potassium hexafluoroiridate(IV) (K2IrF6) (P-3m1), Cs atom occupying a K lattice site (Cs_K), substitution level 1/6
functional: r²SCAN
total magnetization of the cell: 3 Bohr magnetons
largest on-site spin moment: 0.600 Bohr magnetons

CaB2GeO6 (R-3), Ga atom occupying a Ge lattice site (Ga_Ge), substitution level 1/4
functional: r2SCAN+rVV10
total magnetization of the cell: 1 Bohr magnetons
largest on-site spin moment: 0.068 Bohr magnetons

inverse perovskite InTi3N, Bi atom occupying an In lattice site (Bi_In), substitution level 1/8
functional: optB86b-vdW
remark: doubtful: the moment doesn't fit the electron count, so bands are partly filled on this k-mesh
total magnetization of the cell: 2.476 Bohr magnetons
largest on-site spin moment: 0.219 Bohr magnetons

geikielite (magnesium titanate), Si atom occupying a Mg lattice site (Si_Mg), substitution level 1/8
functional: r²SCAN
total magnetization of the cell: 2 Bohr magnetons
largest on-site spin moment: 0.265 Bohr magnetons

RbGeF2Cl (P21/m), O substituting for Cl, 1 in 6
functional: r2SCAN+D3(BJ)-ATM
total magnetization of the cell: 1 Bohr magnetons
largest on-site spin moment: 0.197 Bohr magnetons

Ir3Fe (P4/mmm), Pb atom occupying an Ir lattice site (Pb_Ir) (site 2 of 2), substitution level 1/24
functional: r²SCAN
remark: doubtful
total magnetization of the cell: 0.322 Bohr magnetons

ZnBeTe2 (P-4m2), neutral H in an interstitial position (H_i), supercell of 32 atoms
functional: GGA-PBEsol
total magnetization of the cell: 1 Bohr magnetons
largest on-site spin moment: 0.130 Bohr magnetons

cubic gallium antimonide, Zr atom occupying a Ga lattice site (Zr_Ga), substitution level 1/16
functional: r²SCAN
total magnetization of the cell: 0.926 Bohr magnetons
largest on-site spin moment: 0.512 Bohr magnetons

paratellurite (tellurium dioxide), Mo atom occupying a Te lattice site (Mo_Te), dopant: Mo, 25%
functional: r²SCAN
total magnetization of the cell: 2 Bohr magnetons

C15 Co2Ti (Fd-3m), Sb atom occupying a Ti lattice site (Sb_Ti), substitution level 1/16
functional: r²SCAN
remark: doubtful
total magnetization of the cell: 31.86 Bohr magnetons
largest on-site spin moment: 1.394 Bohr magnetons

Al6Ni4CoRh (Pmm2), neutral Co on the Al site (Co_Al) (next to 6 Al, 2 Co, 4 Ni and 2 Rh), supercell of 24 atoms
functional: r2SCAN+rVV10
remark: doubtful
total magnetization of the cell: 5.229 Bohr magnetons

BeO (P42/mnm), Pt substituting for Be, 3.12% Pt
functional: WC
total magnetization of the cell: 2 Bohr magnetons
largest on-site spin moment: 1.171 Bohr magnetons

Sb2S3 (P21/c), Si substituting for Sb (site 1 of 2), 1 in 16
functional: LDA
total magnetization of the cell: 1 Bohr magnetons
largest on-site spin moment: 0.205 Bohr magnetons

La2CaO4 (Fd-3m), neutral vacant La site (Va_La), supercell of 28 atoms
functional: r²SCAN
total magnetization of the cell: 3 Bohr magnetons
largest on-site spin moment: 0.355 Bohr magnetons

Co5Ir (P-62m), Zn atom occupying a Co lattice site (Zn_Co) (next to 9 Co and 3 Ir), substitution level 1/30
functional: GGA-PBEsol
remark: doubtful
total magnetization of the cell: 46.87 Bohr magnetons

zinc metasilicate (ZnSiO3) (Ibam), Sb atom occupying a Si lattice site (Sb_Si), substitution level 1/8
functional: r2SCAN+rVV10
total magnetization of the cell: 1 Bohr magnetons
largest on-site spin moment: 0.197 Bohr magnetons

SnHfS2Se2 (P3m1), Ta atom occupying a Sn lattice site (Ta_Sn) (next to 6 Se), substitution level 1/8
functional: r2SCAN+D3(BJ)
remark: doubtful: the moment doesn't fit the electron count, so bands are partly filled on this k-mesh
total magnetization of the cell: 0.556 Bohr magnetons
largest on-site spin moment: 0.213 Bohr magnetons

AlGa3PAs3 (Pmm2), neutral Ga on the P site (Ga_P), supercell of 32 atoms
functional: mBEEF
remark: doubtful
total magnetization of the cell: 0.295 Bohr magnetons
largest on-site spin moment: 0.050 Bohr magnetons

GaIn2Se2S (P3m1), P atom occupying a Se lattice site (P_Se) (site 2 of 4), substitution level 1/16
functional: LDA
remark: doubtful: the moment doesn't fit the electron count, so bands are partly filled on this k-mesh
total magnetization of the cell: 0.777 Bohr magnetons
largest on-site spin moment: 0.291 Bohr magnetons

BiTlLi2Cl6 (R-3), Mg atom occupying a Li lattice site (Mg_Li), substitution level 1/6
functional: SOGGA
total magnetization of the cell: 1 Bohr magnetons
largest on-site spin moment: 0.424 Bohr magnetons

ferroelectric lithium tantalate (R3c), Rh atom occupying a Ta lattice site (Rh_Ta), substitution level 1/8
functional: TASK
total magnetization of the cell: 2 Bohr magnetons
largest on-site spin moment: 1.084 Bohr magnetons

Cd7SSe2Te4 (Cm), Mn substituting for Cd (site 4 of 7), 1 in 14
functional: LDA
total magnetization of the cell: 5 Bohr magnetons
largest on-site spin moment: 4.671 Bohr magnetons

TlCaBr3, Na atom occupying a Ca lattice site (Na_Ca) in a sheet, substitution level 1/6
functional: r²SCAN
total magnetization of the cell: 1 Bohr magnetons
largest on-site spin moment: 0.255 Bohr magnetons

SiWO5 (C2/c), Bi atom occupying a Si lattice site (Bi_Si), substitution level 1/4
functional: GGA-PBEsol
total magnetization of the cell: 1 Bohr magnetons
largest on-site spin moment: 0.183 Bohr magnetons